Simulation summary

According to LAK + Boltzmann transport, CsCl-type NiAl(110) capped with a thin melt-quenched SiOCH layer (layer with 61 atoms nm⁻², mean of 2 structures, cell cross-section 93 Å²) (remark: the same calculation in r2SCAN missed its lab check on pure metals; a learned potential made the layer) has a surface diffuseness 1 − p (0 = fully specular) of 0.893, a resistivity increase due to surface scattering times film thickness, per surface, for thick films, averaged over the direction of current flow of 12.43 μΩ cm nm, a thickness-normalised excess resistivity Δρ·d for one surface of a thick film, current in the [001] direction of 8.67 μΩ cm nm and a thickness-normalised excess resistivity Δρ·d for one surface of a thick film, current in the [11̄0] direction of 16.20 μΩ cm nm.
According to LAK with a full core hole on r²SCAN geometries, an O atom (neighbours Ga at 1.86 Å (which has 4 O), Ga at 1.88 Å (4 O), In at 2.20 Å (5 O); 2.41 Å from the defect) at an O vacancy (charge +2; the missing O was bonded to 2 Ga and 1 Zn; nearest metals Ga at 1.6 Å, Zn at 1.9 Å, Zn at 2.5 Å, Ga at 2.8 Å and Zn at 3.1 Å) in amorphous InGaZnO₄ (a-InGaZnO₄) (broadened by 1 eV, energy scale aligned to the experimental peak of ZnO) (remark: not checked against measurements; a learned potential made the glass; includes a lasting rearrangement of the glass) has an O K-edge absorption intensity at the top of peak 1 of 4 (as a cross section) of 0.97 Mb, an oxygen K-edge photoabsorption cross section at peak 2 of 4 of 0.98 Mb, an O K-edge XANES peak cross-section (peak 3 of 4) of 0.43 Mb and a peak absorption cross section σ_peak at the oxygen K edge (4th peak out of 4) of 0.40 Mb.
According to optB88-vdW//rev-vdW-DF2, O₂ on Ni/Si-terminated NiSi(111) (remark: the same calculation in rev-vdW-DF2 missed its lab check) has an Ead (negative = bound) of -3.25 eV and a formation energy with H₂O(g) and H₂(g) as reference states of 1.52 eV.
According to HSE06-D3//r²SCAN+rVV10, iPrOH adsorbed on amorphous SiO2 with 4.1 OH per nm² (coverage 0.69 per nm², intact) (remark: the same calculation in r2SCAN+rVV10 missed its lab check; one small patch, and a learned potential made the glass; the surface is metastable, as it has a lower form) has an energy of adsorption, negative when adsorption is favorable of -1.11 eV.
According to r²SCAN+rVV10, acetic acid (CH3COOH) on pristine GaAs(110) (coverage 0.74 × 10¹⁴ cm⁻², molecular state) (remark: this method missed its lab check) has an energy of adsorption, negative when adsorption is favorable of -1.10 eV.
According to r²SCAN+rVV10, an Al atom (bonded to O and 2 C, and to N of the surface) of intact adsorbed AlMe2(OiPr) on pristine TiN (100) facet (coverage 0.86 × 10¹⁴ cm⁻²) has a length of the Al–O bond of 1.79 Å, a d_min(Al–C) of 1.98 Å, a d_max(Al–C) of 1.99 Å, a r(Al_ads–N_surf) of 1.92 Å and a height above the topmost non-hydrogen atom of the adsorbate-free surface of 2.0 Å.
At the HSE06-D3(BJ)//r²SCAN+rVV10 level, the reaction O-H* + Hf(NMe2)4 → O-Hf(NMe2)3* + HNMe2 (first ligand exchange) on monoclinic HfO₂(001) ALD starting surface with 7.6 bridging hydroxyls (OH) per nm² (1.06 nm² surface cell) (remark: r2SCAN+rVV10 missed its lab check on barriers; a barrierless path may exist; a lower path may exist; crowded by its periodic images) shows a transition-state energy relative to the adsorbed state of 0.13 eV, a TS energy vs. separated reactants of -2.37 eV and an Eb,rev referenced to the adsorbed products of 0.31 eV.
According to LAK on r²SCAN geometries, SiGe (F-43m) with Ga on 3.12% of the Si sites (7.3×10²⁰ cm⁻³) (ordered alloy, periodic array of neutral dopants, at the undoped r2SCAN lattice, no spin-orbit coupling) (remark: not checked against measurements) has a VBM position above EF in the charged, jellium-compensated undoped cell with the same hole count of 0.289 eV.